Calculated properties

| Compound | Symmetry | System | Functional | Remark | Result | expt. |
|---|---|---|---|---|---|---|
| InNbO4 (indium orthoniobate) | P2/c | - | HSE06 | - | least vertical distance from the electrons' band to the next, near its edge, in HSE06, up to 5 eV 0.10 eV | - |
| Ni2P | P-62m | - | r2SCAN | - | energy of formation -0.49 eV/atom | formation enthalpy = -44 kcal/mol (298 K) |
| beta-magnesium molybdate | C2/m | - | r2SCAN | - | computed Kane energy of the transition across the least direct gap 0.00 eV | - |
| Ba5Te3I3 | C2/m | - | r2SCAN | - | root-mean-square Fermi velocity 4.63 10⁵ m/s; plasma frequency along a 1.68 eV; plasma frequency along b 2.30 eV; plasma frequency along c 1.67 eV | - |
| Al2TeSe4 | I4/m | - | r²SCAN+rVV10 | - | lattice thermal conductivity in its best direction at 300 K by the Boltzmann equation in r2SCAN 6.45 W/(m K) | - |
| rhombohedral germanium monoselenide | - | - | r2SCAN | - | reflectance at 58.4 nm by TDDFT 6.4 %; reflectance at 30.4 nm by TDDFT 0.16 %; depth of absorption at 58.4 nm by TDDFT 28.8 nm; depth of absorption at 30.4 nm by TDDFT 123.1 nm | - |
| AlSbO3 | R-3 | - | HSE06+D3 | - | computed least direct gap 4.67 eV; computed band gap with spin-orbit coupling 3.67 eV; density 4.91 g/cm³; energy above competing phases 8 meV/atom | - |
| Sc3InS6 | R3 | - | r2SCAN | - | lattice thermal conductivity in its best direction at 300 K by the Boltzmann equation in r2SCAN 3.15 W/(m K) | - |
| MgBe2N2 | P-3m1 | - | r²SCANh | without LO-TO splitting | top optical phonon 822 cm-1 | - |
| Na2AlSn(PO4)3 | Cc | - | PBE0 | - | electronic permittivity 2.49; lowest optical vibration at Γ 82 cm⁻¹; highest vibration at Γ, with the longitudinal shift 1273 cm⁻¹ | - |
| SrZr4(AsO4)6 | R-3 | - | r2SCAN | - | energy of formation -2.33 eV/atom | - |
| Pb2Sb2Te5 | P-3m1 | - | HSE06+D3 | - | net moment 0.00 μB/atom | - |
| Cu2CdSiSe3S | Cm | - | HSE06 | - | computed band gap 1.69 eV | - |
| TbB2C2 | P4/mbm | - | r2SCAN | - | density 6.62 g/cm³; energy above competing phases -58 meV/atom; states at Fermi level 0.18 per eV per atom | - |
| MgGa2SiN4 | Pmn21 | temperature: 300, carriers: electrons, doping: 19 | r2SCAN | - | mobility of electrons at 300 K by AMSET along the second-best axis 620 cm²/(V s); share of polar phonons in the pure crystal's scattering of electrons at 300 K 72 %; rate at which polar phonons scatter electrons in the pure crystal at 300 K 7.0 per ps; mobility with 10¹⁹ electrons per cm³ at 300 K by AMSET 190 cm²/(V s); conductivity with 10¹⁹ electrons per cm³ at 300 K by AMSET 305 S/cm; peak power factor with electrons at 300 K by AMSET along the best axis 5.9 μW/(cm K²) | - |
| (100) RbIF4 surface | I4/mcm | - | r²SCAN+rVV10 | - | ionization energy 6.68 eV | - |
| Mg2CrO4 | Fd-3m | - | r²SCAN+U | - | volume 10.2 Å³/atom | - |
| PbLa2Te4 | C2/m | - | r²SCAN+rVV10 | - | net moment 0.00 μB/atom | - |
| Cu2Sn | P63/mmc | - | vdW-DF3-opt2 | - | volume 15.9 Å³/atom | - |
| Sr7TiN6 | Pbcn | - | HSE06 | - | computed least direct gap 2.41 eV | - |
| Cs2LiNbSe4 | Fddd | - | r²SCAN+rVV10 | - | energy of formation -1.34 eV/atom | - |
| (001) ordered YSe0.8S0.2 surface | I4/mmm | - | r²SCAN+rVV10 | - | surface energy 0.57 J/m2 | - |
| SiPN3 | P21 | - | r2SCAN | - | computed Kane energy of the transition across the least direct gap 0.60 eV | - |
| NiAsO3 | P21/c | temperature: 300 | Boltzmann equation in PBEsol | - | mean width of the phonons, as a share of their frequency, at 300 K by the Boltzmann equation in PBEsol 3.26 %; share of the lattice thermal conductivity that is tunnelling between modes at 300 K by the Boltzmann equation in PBEsol 30.16 % | - |
| ZrNi3Ga2 | P6/mmm | - | r²SCAN, from the optical spectrum | - | plasma energy of the free electrons 3.49 eV | - |
| Mg3MoO6 | R3 | - | r²SCANh | - | volume 10.4 Å³/atom | - |
| (100) LiBa3Zr5Ta3O21 surface | Cmc21 | - | r2SCAN | may be polar | surface energy 1.39 J/m2 | - |
| (20-21) BiInO2 surface | P63/mmc | - | r2SCAN | - | surface energy 0.83 J/m2 | - |
| Ca4Bi6O13 | Amm2 | - | a photodiode's simulation (drift-diffusion, with HSE06's gap and AMSET on r²SCAN's bands) | - | photodiode bandwidth 1.82 GHz; bandwidth-efficiency product 1.82 GHz; saturation current density 309.2 A/cm²; quantum efficiency at 355 nm 100 % | - |
| CaBe2Ge2-type SmNi2As2 | - | - | r2SCAN | - | density 8.56 g/cm³; energy above competing phases 4 meV/atom; states at Fermi level 0.33 per eV per atom | - |
| ZnSe (zinc(II) selenide) | - | - | r2SCAN | - | net moment 0.00 μB/atom | - |
| LiHfON | I41md | - | r2SCAN | - | density 8.15 g/cm³; energy above competing phases 23 meV/atom; cohesive energy 6.26 eV/atom | - |